| Crystal | Space group | System | Functional | Remark | Result |
|---|---|---|---|---|---|
| zinc-blende CSi | - | interstitial manganese (Mn_i) | DD-RSH-CAM | this charge state isn't settled | distance between Mn and its nearest neighbor C in the 0 charge state 1.96 angstrom |
| diffusion of the pair of substitutional Si and a vacancy on Cu sites along the (112)[1-10] symmetric tilt grain boundary in θ-CuAl2 | - | - | RPBE | not checked against measurements; a path might leave an antisite behind; a lower path may exist | migration energy along [1-10] 1.77 eV; migration energy along [11-1] 1.61 eV; lowest-direction migration energy relative to bulk 0.72 eV; migration barrier in the easiest direction minus the bulk's, plus the segregation energy 0.38 eV |
| EtOH adsorbed on β-Si3N4(0001) with 6.0 Cl and 6.0 NH per nm² | - | coverage 0.67 per nm², intact | r2SCAN+rVV10 | at best metastable, as a reacted form is lower in r2SCAN+rVV10 | sum of the net atomic Bader charges over the adsorbate 0.00 e; adsorption-induced change in vacuum level, ΔE_vac -0.26 eV |
| the reaction CO* → C* + O* on Si/Ti-terminated Ti5Si3(0001) | - | - | optB88-vdW//rev-vdW-DF2 | the same calculation in rev-vdW-DF2 missed its lab check; the program warned about an electronic state | activation energy (Ea) relative to the adsorbed reactant state 0.91 eV; TS energy vs. gas-phase reactant -1.62 eV |
| product-side complex on the gas-phase silylation pathway from ZrF4 + Si2Cl6 to Zr(SiCl3)F3 + SiCl3F | - | multiplicity = 1 | PW6B95-D3(BJ)//ωB97X-D3(BJ) | not checked against measurements | H − H(separated reactants) at 298 K 29.4 kJ/mol |
| oxidation of the Si-Si bond of cluster-model SiGe, Si(OH)3-Si(SiH3)2GeH3, by the HO2⁻ ion in water | - | multistep oxidation in 1 M etchant with 3 extra explicit solvent waters | PBE0-D3(BJ)/SMD//B3LYP-D4 | this method missed its lab check; the change with temperature is unreliable | log10 k (Eyring, per bond, k in s⁻¹, 80 °C, 1 M etchant) 6.1 |
| aqueous cleavage of the Si-P bond of SiH2(OH)-PH2 (a cluster model of phosphorus-doped silicon) by water (helped by NH3) | - | microsolvated by 3 extra waters, 1 mol/L etchant, associative route | ωB97M-V/C-PCM//B3LYP-D4 | this method missed its lab check | free energy of the product complex with respect to the isolated reactants at 25 °C -50.6 kJ/mol |
| gaseous Sn(NEtMe)4 | - | name: tetrakis(ethylmethylamido)tin | G0W0@ωB97X-D3(BJ)//ωB97X-D3(BJ) | not checked against measurements | binding energy of occupied level 8 counted down from the HOMO, degenerate levels counted once 12.4 eV; binding energy of occupied level 9 counted down from the HOMO, degenerate levels counted once 12.8 eV; binding energy of occupied level 10 counted down from the HOMO, degenerate levels counted once 13.3 eV; binding energy of occupied level 11 counted down from the HOMO, degenerate levels counted once 13.7 eV; binding energy of occupied level 12 counted down from the HOMO, degenerate levels counted once 14.1 eV; binding energy of occupied level 13 counted down from the HOMO, degenerate levels counted once 14.5 eV |
| AlIr | Pm-3m | palladium diffusion by exchange with a vacancy, occupying the Al lattice site, associated with a missing Al atom | PBEsol on r2SCAN geometries | the same calculation in r2SCAN missed its lab check; may not be converged with the cell's size | extrinsic diffusion activation energy (fixed vacancy concentration) 3.48 eV |
| α-Al2O3 | R-3c | Zn on Al's site next to Zn on Al's site, in its lowest form at each charge | r²SCAN | the spin is unsure; the supercell may bias an open shell's anisotropy; not checked against measurements | slope of defect formation energy vs. (001) biaxial tensile strain, charge state +1, Fermi level at VBM -126 meV/%; strain sensitivity of the defect formation energy under [100] uniaxial tensile stress, signed minimum over orientations (q = +1, Fermi level at VBM) -58 meV/%; formation energy change per unit tensile strain under [100] uniaxial stress, highest value over orientations, q = +1, EF at the valence band maximum -33 meV/% |
| amorphous indium zinc oxide with an atomic In:Zn ratio of 1:2 | - | O atom (of a hydroxyl; neighbours Zn at 2.04 Å (which has 4 O), In at 2.16 Å (6 O), Zn at 2.20 Å (5 O); H at 0.974 Å; 0.97 Å from the defect) at interstitial H (charge +1; as a hydroxyl; nearest metals Zn at 2.4 Å, Zn at 2.5 Å, Zn at 2.5 Å, In at 2.6 Å and Zn at 2.6 Å), broadening = 1 eV, energy calibrated to expt. ZnO peak | r2SCAN with half a core hole | such values missed their lab check; a learned potential made the glass | oxygen K-edge XAS onset (0.25 Mb cross-section threshold) 533.92 eV; E_centroid (O K-edge XAS, 528–548 eV) 540.00 eV; O K-edge NEXAFS peak position (1st of 2) 535.8 eV; photon energy of O K-edge absorption peak 2 of 2 541.1 eV |
| amorphous SiOₓ with x = 1.75 (modelled as Si40O70) | - | reaction Si-Si + NH3 → Si-NH2 + H-Si of one molecule with one Si-Si bond, lowest found in a search over such bonds | r2SCAN on r2SCAN+rVV10 geometries | the same calculation in r2SCAN+rVV10 missed its lab check on reaction energies; the glass is a bond-switching model | energy of reaction from the separated gas molecule and glass, negative when energetically favored -0.71 eV |
| amorphous gallium zinc oxide with an atomic Ga:Zn ratio of 2:1 | - | Ga atom (neighbours O at 1.84, 1.90 and 1.94 Å; H at 1.56 Å; nearest metal Ga at 2.98 Å; 1.56 Å from the defect) at an O vacancy holding one H (charge +1; as H on metal; the missing O was bonded to 3 Ga; nearest metals Ga at 1.6 Å, Ga at 2.7 Å, Ga at 3.2 Å, Ga at 3.4 Å and Zn at 3.4 Å) | r²SCAN | not checked against measurements; a learned potential made the glass; without the cell's charged background, about 0.2 eV higher per unit of positive charge; with the core hole its sign may differ | Ga 1s BE shift (initial state only) vs. mean Ga BE of the defect-free film 0.09 eV; Ga 1s binding energy shift in the initial-state approximation, relative to the same atom without the defect -0.04 eV |
| Si30B8O72 model of borosilicate glass with four B for every 15 Si | - | reaction Si-O + HCl → Si-Cl + H-O of one molecule with one Si-O bond, lowest obtained in a survey of bonds of the same type | PBE0-D3(BJ) on r2SCAN+rVV10 geometries | barely checked against measurements; the glass is a bond-switching model; probably about 0.2 eV too low, to judge by coupled cluster on molecules | E(TS) − E(free molecule) − E(empty glass) 0.78 eV |
| Ti(CH3)Cl3(ads) on C54-TiSi2(111) (Si-term., 5.9 I/nm² preadsorbed) | - | in-plane cell area 1.36 nm² | RPBE//rev-vdW-DF2 | the layer has a lower arrangement that the search missed; a rough estimate, and no saddle; the path's top lies elsewhere | ΔE_pen of the molecule through the layer, relative to the free gas-phase molecule 2.57 eV |
| Si | - | lithium–platinum defect pair (Li_i–Pt_Si), charge 0, Cs but nearly C3v symmetry, atom: the defect's Li, with 9 Si and 1 Pt as neighbours | r²SCAN | the ground state's spin is unsure; may depend on the cell's size and k-points | Einstein wavenumber ν̃_E in the stiffest direction with the remaining atoms held fixed 447 cm⁻¹; Einstein wavenumber along the intermediate principal axis (all other atoms fixed) 407 cm⁻¹; Einstein-oscillator wavenumber ν̃_E for one atom vibrating along its axis of smallest force constant in an otherwise rigid lattice 398 cm⁻¹ |
| ScAl | Pm-3m | Bi on Sc's site, rich limits set by the pure elements or spontaneous vacancies, ignoring other compounds | PBEsol on r2SCAN geometries | not checked against measurements; may not be converged with the cell's size | defect formation energy of dissolved Bi, Sc-rich chemical potentials, bulk Bi reference 2.15 eV; defect formation energy of dissolved Bi, Al-rich chemical potentials, bulk Bi reference 1.21 eV |
| α-cristobalite SiO2(101) with 2.4 OSiMe3 and 2.4 OH per nm² | - | C atom (in a molecule with no bond to the surface; bonded to 3 H and C) of intact adsorbed EtCOOH, coverage 0.61 per nm² | r2SCAN ΔSCF on r2SCAN+rVV10 geometries | its lab check passed, but had no case like this; one of several forms of this termination; at best metastable, as a reacted form is lower | C 1s BE (vs. E_vac of the adsorbate-free surface, one-point calibration to experiment) 290.01 eV |
| the Si vacancy on Si-terminated ThSi2-type LaSi2(101) | - | ideal cut | r²SCAN | not checked against measurements; its lowest form is 2 × Si vacancy plus Si adatom; a lower form of the defect may exist; may not be converged with the cell's size; uses lower magnetic states in which it wasn't relaxed; another, rearranged cut of this plane is lower; this ideal face wouldn't be stable in equilibrium | effective formation energy at 300 °C relative to the stoichiometric bulk crystal -0.66 eV |
| reaction Al(dmap)I* → Al(dmap)* + I* on Al-terminated Ni2Al3(10-11) | - | dmap: 1-dimethylamino-2-propoxide | r2SCAN+rVV10//rev-vdW-DF2 | the same calculation in rev-vdW-DF2 missed its lab check | activation energy (Ea) relative to the adsorbed reactant state 0.30 eV |
| amorphous indium gallium oxide with an atomic In:Ga ratio of 1:5 | - | H on metal at an O vacancy holding one H (charge -1; with two electrons trapped on metals) | HSE06 on r2SCAN geometries | such values missed their lab check, which had only other elements; a learned potential made the glass; some sites may ionize in a larger cell; some sites aren't minima in HSE06; some sites include a lasting rearrangement of the glass; most sites are probably less stable than at charge +1 | size of the quadrupole coupling C_Q of ²H, mean over the 8 sites where it's bonded to 1 In and 1 Ga 0.073 MHz |
| Rh(cyclo[CH2CH2CHCHCH2CHCHCH]) adsorbed on Rh(100) | - | - | r2SCAN+rVV10//rev-vdW-DF2 | the same calculation in rev-vdW-DF2 missed its lab check | formation energy referenced to solid Rh and gas-phase CH4 and H2 7.46 eV |
| AlCV2 | P63/mmc | migration of the cadmium interstitial | optB86b-vdW on r2SCAN geometries | not checked against measurements | in-plane migration barrier, (001) plane 0.26 eV; upper bound on the 3D migration barrier 7.78 eV; highest saddle-point energy along the Cd diffusion path relative to bulk Cd 4.75 eV |
| GaInO4Zn | R3m | titanium-for-zinc substitution (Ti_Zn), ordered approximant, net defect charge +2 e, 1×10²⁶ defects/m³, e-ph scattering omitted | r2SCAN + T-matrix and Boltzmann transport | this method missed its lab check on dopants that give free carriers; the defect's scattering is probably a little low; the real, disordered material conducts heat much less well | average phonon-defect scattering rate at 0.5 THz due to force-constant changes only 0.011 ns⁻¹; average phonon-defect scattering rate at 1.5 THz due to force-constant changes only 2.2 ns⁻¹ |
| SiHI2 on Co/Si-terminated CoSi(100) in the presence of preadsorbed CO (3.4 × 10¹⁴ cm⁻²) | - | in-plane cell area 1.17 nm² | rev-vdW-DF2 | - | Bader net charge Q_ads -0.06 e; adsorbate-induced work function change -0.17 eV; highest adsorbate normal-mode frequency (harmonic approximation) 1817 cm⁻¹ |
| amorphous indium zinc oxide with an atomic In:Zn ratio of 1:5 | - | O atom (of a hydroxyl; neighbours Zn at 1.98 Å (which has 4 O), Zn at 2.00 Å (4 O), Zn at 2.13 Å (4 O); H at 0.968 Å; 0.97 Å from the defect) at interstitial H (charge +1; as a hydroxyl; nearest metals Zn at 2.5 Å, Zn at 2.5 Å, Zn at 2.6 Å, Zn at 2.7 Å and Zn at 2.8 Å), broadening = 1 eV, energy calibrated to expt. ZnO peak | r2SCAN with half a core hole | such values missed their lab check; a learned potential made the glass; includes a lasting rearrangement of the glass | oxygen K-edge XAS onset (0.25 Mb cross-section threshold) 533.82 eV; E_centroid (O K-edge XAS, 528–548 eV) 540.19 eV; O K-edge NEXAFS peak position (1st of 3) 536.7 eV; photon energy of O K-edge absorption peak 2 of 3 538.9 eV; E_peak (O K-edge absorption, peak 3 of 3) 543.5 eV |
| substrate-free (100) slab of 6 cation planes cut from body-centered tetragonal ZnO (space group P42/mnm) | - | hkl for a 5.5 × 5.5 × 3.3 Å cell, 2×1 in-plane cell, +2 H2O per face per 36 Å² | PBEsol on r2SCAN+rVV10 geometries | the same calculation in r2SCAN+rVV10 missed its lab check | surface energy σ (mean of both faces, relative to the crystal and free H2O at 0 K) -0.20 J/m²; [E(slab + n H2O) − E(bare slab) − n E(H2O)]/n -0.979 eV |
| amorphous In-Ga-Zn oxide (In:Ga:Zn = 2:1:3) | - | defect-free | HSE06 on r2SCAN geometries | such values missed their lab check; a learned potential made the glass | ¹⁷O C_Q magnitude averaged over sites and over 7 quenched models 3.25 MHz; mean absolute C_Q(¹⁷O), min. of 7 quenched samples 3.01 MHz; mean absolute C_Q(¹⁷O), max. of 7 quenched samples 3.35 MHz; 1σ sample-to-sample spread in the mean absolute ¹⁷O quadrupolar coupling constant C_Q across 7 quenched samples 0.12 MHz; average absolute ⁶⁷Zn quadrupole coupling constant C_Q over 7 quenched models 21.8 MHz; lowest average absolute ⁶⁷Zn quadrupole coupling constant C_Q of 7 quenched models 19.5 MHz |
| a free-standing (111) film of 6 cation layers cut from monoclinic (P21/c) Hf0.5Zr0.5O2 | - | Hf and Zr in alternate planes, bare, doped with 2 La for Hf and 1 O vacancy per 49 Å² cell, dopants in the second cation layer | r2SCAN on r2SCAN+rVV10 geometries | not checked against measurements | La doping energy ΔE with uptake of La2O3 (hexagonal) and release of HfO2 (monoclinic) 0.085 eV per La; doping-induced shift of the dopant-side vacuum level relative to the far-side vacuum level -0.73 eV |
| amorphous InGaZnO_x (In/Ga/Zn molar ratio 1/1/2) | - | O atom (bonded to 1 In, 1 Ga and 1 Zn; 2.44 Å from the defect) at an O vacancy with one H 2.1 Å away (charge -1; as H on metal; the missing O was bonded to 2 Ga and 1 Zn; the metals nearest to the vacant site are Ga at 1.4 Å, Ga at 1.4 Å, Zn at 2.1 Å, In at 3.1 Å and Zn at 3.1 Å) | HSE06 on r2SCAN geometries | such values missed their lab check; a learned potential made the glass; metals trap two of the electrons, and in HSE06 such forms are almost never as stable as charge +1 | C_Q (e²qQ/h) of ¹⁷O 5.42 MHz |
| Al(C2H5)Cl2(a) → AlCl2(a) + C2H5(a), RuAl(110), Al/Ru termination | - | - | RPBE//rev-vdW-DF2 | - | activation energy (Ea) relative to the adsorbed reactant state 0.38 eV; TS energy vs. gas-phase reactant -0.68 eV |
| amorphous GeSe2 network | - | one Kr atom, most stable site in a single supercell, center 1.89 Å from the nearest unperturbed host atom, shortest guest–host distance d(Kr–Se) = 3.53 Å | r2SCAN+rVV10 | not checked against measurements; a learned potential made the glass; counted from a lower form of the glass | energy of solution from the gas phase (negative if energetically favourable) -0.17 eV; zero-point correction to the dissolution energy 0.01 eV |